SnHfS4 (R3m) by MACE-MPA-0 (machine-learned potential) (remark: doubtful: it includes the strain energy of another functional's geometry) -> E_form -0.74 eV/atom
CsRb3Ni2O4 (Amm2) by r2SCAN+rVV10 -> magnetic moment 0.40 μ_B/atom
half-Heusler NbIrSn, +0.8% biaxial strain in the (001) plane by MACE-MPA-0 (machine-learned potential) -> mean atomic volume 20.6 Å^3/atom
Pb5C4Ge (I-4m2), +0.5% biaxial strain in the (001) plane by DFT (r2SCAN) -> N(E) within ~0.2 eV of E_F 0.140 states/eV per atom, E(ε) − E(0) 0.371 meV per atom, average in-plane normal stress (+ tensile, − compressive) 0.568 GPa
Na2HfTeO6 (R-3) by CAM-B3LYP+SOC -> frequency of the lowest Γ-point optical mode (negative values denote imaginary frequencies) 68.18 cm-1
ZnSiN2 (I-42d) by DFT-PBEsol -> E_form -0.92 eV/atom
Nb2C (P-3m1), -2.4% uniaxial strain along [0001] by CHGNet 0.3.0 (machine-learned potential) -> frequency of the lowest Γ-point optical mode (negative values denote imaginary frequencies) 51.84 cm-1
Cu2CdSiSe3Te (Cm) by CAM-B3LYP -> computed energy gap 3.92 eV
ScAgSn (P63mc) by DFT-PBEsol (remark: doubtful) -> e-ph resistivity at 300 K (I ∥ ab) 22.42 μΩ·cm, phonon-induced electrical resistivity in the c direction at 300 K 59.58 μΩ·cm, electron-phonon coupling constant λ 0.094, electron mean free path at 300 K 20.21 nm
Zr2RuHg (P4/mmm) by PBEsol+SOC -> computed energy gap 0.00 eV
Zr4CN3 (R-3m), +4.5% shear strain between [0001] and [1-100] by vdW-DF-cx -> computed energy gap 0.00 eV
GaSb (P42/mnm) by DFT (r2SCAN) -> relative energy vs. the sphalerite-type polymorph 85.81 meV per atom
CaMgSn (P63mc) by PET-OMAD-S (machine-learned potential) -> isotropic shear modulus μ (Hill approximation) 29.59 GPa, E_Hill 70.79 GPa, single-crystal elastic constant C11 86.90 GPa, single-crystal elastic constant C12 32.43 GPa, single-crystal elastic constant C13 16.15 GPa, single-crystal elastic constant C33 58.23 GPa
Ba2ScLiO4 (P4/mmm) by r2SCAN0 -> computed lowest direct bandgap 4.173 eV
TiTaPd2Si2 (Amm2) by DFT-PBEsol -> frequency of the lowest Γ-point optical mode (negative values denote imaginary frequencies) 102.3 cm-1
CsVS2 (C2/c), -3% uniaxial strain along [010] by SevenNet-l3i5 (machine-learned potential) -> mean atomic volume 31.6 Å^3/atom
GeSi10C (P3m1), -2% biaxial strain in the (0001) plane by HSE12s -> mean atomic volume 18.0 Å^3/atom
CdSiF6 (R-3) by DFT-PBEsol (remark: without LO-TO splitting) -> ω_max(Γ) 688 cm-1
Zr2S2SeTe (P3m1) by DFT (LDA) -> N(E) within ~0.2 eV of E_F 0.229 states/eV per atom
K2CaGeO4 (I-4) by DFT-PBEsol -> static dielectric constant 11.6
Ta3NbCr8 (P-4m2) by DFT (r2SCAN) -> N(E) within ~0.4 eV of E_F 0.969 states/eV per atom
Fe3Al (Fm-3m) by DFT-PBEsol (remark: without LO-TO splitting) -> ω_max(Γ) 369 cm-1
CaLiYIn (F-43m) by DFT (LDA) -> N(E) within ~0.2 eV of E_F 0.665 states/eV per atom, average v_F 3.458 10⁵ m/s
CaAg5Si (P4/mmm) by DFT-PBEsol (remark: without LO-TO splitting) -> ω_max(Γ) 273 cm-1